We ran PBEsol on the band of the C-O stretch of CO bonded to Ru (the lower in wavenumber of 2 such; one mode per cell) at the reacting site after the step O-Ru(C5H5)(CO)2* + H2O → O-Ru(OH)(CO)2* + CpH (earlier: RuCpEt(CO)2 binds at O-H and loses Et as C2H6) on hydroxylated α-cristobalite SiO2(101) (single silanols, 4.9 OH/nm²) (in-plane cell area of 1.6 nm²) (remark: not checked against measurements; the product may have lower forms) and found that its per-cell infrared absorption intensity for light polarized normal to the surface is 95 km/mol.
We ran r2SCAN+rVV10 on the band of the bend of OH bonded to two Hf (the 2nd highest in wavenumber of 3 such; one mode per cell) at the reacting site after the step O-H* + HfBr4 → O-HfBr3* + HBr on hydroxylated monoclinic HfO2(-111) with terminal and bridging OH densities of 2.3 and 2.3 nm⁻² respectively (in-plane cell area of 1.3 nm²) (remark: not checked against measurements; the product may have lower forms) and found that its per-cell infrared absorption intensity for light polarized normal to the surface is 16 km/mol.